According to DFT (r2SCAN), Ba2SrReO6 (C2/m) has a unit-cell parameter a of 10.42 Å, a b-axis length of 6.014 Å, a lattice constant c of 6.117 Å, a calculated density of 6.826 g/cc, a mean distance to the closest neighbouring atom of 2.128 Å and a lattice angle β of the conventional cell of 125.1 °.

According to PBEsol+DMFT, hexagonal Y₃NiAlS₇ (No. 173) has a maximum long-time d-shell magnetic moment in the paramagnetic phase of 1.741 μ_B and a maximum equal-time d-shell moment of 1.827 μ_B.

According to DFT (r2SCAN), CoAg3Cu2 (C2/m) has a unit-cell parameter a of 9.050 Å, a b-axis length of 2.801 Å, a lattice constant c of 7.493 Å, a calculated density of 9.688 g/cc, a mean distance to the closest neighbouring atom of 2.598 Å and a lattice angle β of the conventional cell of 113.1 °.

According to DFT (r2SCAN), orthorhombic ordered RbCl₀.₂I₀.₈ (001) (No. 71) (film thickness 12.7 Å) has a theoretical band gap E_g of 3.89 eV.

According to hybrid DFT (HSE06), a neutral oxygen vacancy in rhombohedral SRO (No. 167) (30-atom simulation cell) has a density of electronic states g(E) within roughly 0.4 eV on either side of the Fermi level of 0.059 states/eV per atom, a near-E_F spin polarization of -81.95 %, a total spin moment m_s of the cell of 12 μ_B and a maximum spin magnetic moment on a single atom of 1.337 μ_B.

According to PET-OMAD-S (machine-learned potential), rhombohedral Mg₄Pd₃Au (112̄0) (No. 166) (film thickness 9.0 Å) has a surface energy of 1.05 J/m².

According to DFT-PBEsol, tetragonal Cs₂IrClBr₅ (No. 107) has a formation energy per atom of -1.17 eV/atom.

At the MACE-MPA-0 (machine-learned potential) level, the (11-20) surface of NiAgAl3 (R3m) (7.1 Å film) shows a surface energy of 1.05 J/m².

At the vdW-DF2 level, a neutral Au vacancy (site 5 of 5) in Mg3Au12In (P4/mmm) (32-atom cell) shows a density of electronic states g(E) within roughly 0.4 eV on either side of the Fermi level of 0.302 states/eV per atom.

In experiments on Sr2Nb2O7 (layered perovskite, Cmc21), the band gap is 3.9 eV. At the HSE03 level, Sr2Nb2O7 (C2/m) shows a theoretical E_g (direct) of 5.609 eV and a hole eff. mass (directional harmonic avg.) of 1.886 m₀.

According to DFT-PBEsol, an aluminum-on-gallium substitution in tetragonal Hf₂FeIr₂CoGa₂ (No. 115) (doped with 12.5% aluminum) has a unit-cell parameter a of 4.336 Å, a lattice constant c of 6.136 Å, a mean distance between the dopant and its 8 nearest neighbours of 2.642 Å and a relative change in mean atomic volume of 0.006 %.

At the DFT (r2SCAN) level, a neutral scandium-on-indium antisite defect (site 3 of 4) in monoclinic ScIn₄GaN₆ (No. 8) (36-atom supercell, referenced to the pure elements) shows a ΔE_f of -3.63 eV.

According to PET-OMAD-S (machine-learned potential), a neutral Ti vacancy (site 5 of 5) in Ti7WCu8 (Amm2) (32-atom cell, from the pure elements) has a ΔE_f of 2.77 eV.

At the DFT (r2SCAN) level, tetragonal ZrNb₂Mo (110) (No. 123) (film thickness 9.1 Å) shows a density of electronic states g(E) within roughly 0.2 eV on either side of the Fermi level of 0.907 states/eV per atom.

At the MACE-MPA-0 (machine-learned potential) level, an oxygen-on-nitrogen substitution (next to 3 Nb and 3 Ta) in hexagonal TaNb₂CN₂ (No. 187) (substituted fraction x = 1/16) shows an energy of substitution of -0.81 eV.

According to BEEF-vdW, orthorhombic PdIn₂ (010) (No. 70) (film thickness 4.9 Å) (remark: doubtful: it includes the strain energy of another functional's geometry) has a surface energy of 0.70 J/m².

According to hybrid DFT (HSE06), Cd2SiO4 (Fddd) has a theoretical E_g (direct) of 3.323 eV.

According to HSE12s, tetragonal ordered YGa₀.₂Al₀.₈ (No. 123) has a density of electronic states g(E) within roughly 0.2 eV on either side of the Fermi level of 0.319 states/eV per atom.

At the SevenNet-0 (machine-learned potential) level, the (11-20) surface of Cr2TaNbC4 (R-3m) (7.7 Å film) shows a surface energy of 2.21 J/m².

According to hybrid DFT (HSE06), SrPdTe (Fdd2) has a theoretical band gap E_g of 0.64 eV.

At the WC level, the (10-10) surface of HfZr2Ru3 (P-3m1) (7.9 Å film) shows an E_vac − E_F of 3.23 eV.

At the DFT-PBEsol level, tetragonal Nb₄MoGe₃ (101) (No. 140) (film thickness 6.8 Å) shows a surface energy of 2.19 J/m².

According to hybrid DFT (HSE06), rhombohedral TaNb₃W₃Mo (No. 160) has a density of electronic states g(E) within roughly 0.4 eV on either side of the Fermi level of 0.630 states/eV per atom.

At the hybrid DFT (HSE06) level, a neutral Ni-on-Cu antisite in CoNiCuSi (F-43m) (32-atom cell) shows a density of electronic states g(E) within roughly 0.4 eV on either side of the Fermi level of 0.310 states/eV per atom, a near-E_F spin polarization of -19.09 % and a maximum spin magnetic moment on a single atom of 1.752 μ_B.